Calculated properties

SiHF-Si + OH⁻ reaction in water (Si–Si cleavage, (100)-like edge of the H-capped Si10 cage), 3 additional explicit water molecules, 1 M etchant, associative mechanism by LC-ωPBE-D3(BJ)/SMD//B3LYP-D4 (remark: this method missed its lab check; the change with temperature is unreliable; rough, as its top isn't a saddle) -> log10 of the Eyring rate per bond in s⁻¹ (80 °C, 1 mol/L of etchant) 4.8
cluster of 6 Mo atoms on a single layer of 1T-SnS2, prior to any reaction with the substrate by PBEsol (remark: the same calculation in r2SCAN+rVV10 missed its lab check; rests on an intact structure that is metastable against reacting with the surface; the program warned about an electronic state; the flat form isn't level) -> energy of the heaped or upright form less the flat-lying form -1.81 eV
gas-phase reaction RuO4 + Si(OH)(OSiH3)3 → RuO3(OSi(OSiH3)3)(OH), second reactant: a molecular model of a lone silanol; surface modeled: silica by transition-state theory with Eckart tunneling on r²SCAN-D4//ωB97X-D3(BJ) (remark: not checked against measurements) -> log10 of the rate constant in cm³ molecule⁻¹ s⁻¹ (100 °C, high-pressure limit) -28.6, log10 of the rate constant in cm³ molecule⁻¹ s⁻¹ (200 °C, high-pressure limit) -25.8, log10 of the rate constant in cm³ molecule⁻¹ s⁻¹ (300 °C, high-pressure limit) -24.0, log10 of the rate constant in cm³ molecule⁻¹ s⁻¹ (400 °C, high-pressure limit) -22.7
AlN(10-10), with one OH on each top Al and one H on each top N, after replacing 4.3 OH per nm² by F, 0.93 nm² slab cell by r²SCAN+rVV10 (remark: the starting surface has a lower form) -> number of broken back bonds in the cell 0.0
CCHCH2CCCHCHC* → CCHCH2CC* + CHCHC* on Ru(0001) by rev-vdW-DF2 (remark: not checked against measurements) -> reaction energy (each species adsorbed separately) 0.17 eV
Ge-I, As on a lattice site neighboring P on a lattice site, charge-state-specific ground-state geometry by DD-r²SCAN (remark: the pair may not be bound) -> relaxation volume (charge +2, Fermi level at the valence band top) 1.3 Å³, relaxation volume (charge +2, Fermi level at the conduction band bottom) 16.8 Å³, slope of the formation energy with tensile biaxial strain in the (001) plane (charge +2, Fermi level at the valence band top) -8 meV/%, slope of the formation energy with tensile strain under uniaxial stress along [110] (charge +2, Fermi level at the valence band top) -4 meV/%
hydroxylated anatase TiO2(001), with 4.7 terminal OH per nm², C atom (bonded to H, O and 2 C) of intact adsorbed iPrOH, coverage 0.78 per nm² by PBEsol ΔSCF on r²SCAN+rVV10 geometries (remark: the real surface's full reconstruction is left out) -> core-level C 1s binding energy (from the vacuum level of the adsorbate-free surface, calibrated to one measured line) 292.07 eV
gaseous RuO(OH)⁺, cation of: hydroxooxoruthenium by ωB97M-V//ωB97X-D3(BJ) -> ground-state spin multiplicity 1